Simulation summary

Crystal & Case & Method & Remark & Result \\
\hline
amorphous In-Ga mixed oxide with a molar In-to-Ga ratio of 2:1 & In atom (bonded to 6 O at 2.06 to 2.37 Å) (the higher in coupling of 2 such), defect-free, quenched sample 4 & HSE06 on r²SCAN geometries & such values missed their lab check, which had only other elements; a learned potential made the glass & quadrupole coupling C_Q of ¹¹⁵In 322 MHz \\
a-In–Ga–Zn–O with cation ratio In:Ga:Zn = 2:3:1 & In atom (bonded to 6 O at 2.04 to 2.44 Å), defect-free, quenched sample 8 & DFT-r2SCAN & such values missed their lab check, which had only other elements; a learned potential made the glass & quadrupole coupling C_Q of ¹¹⁵In -130 MHz; field-gradient asymmetry η 0.53 \\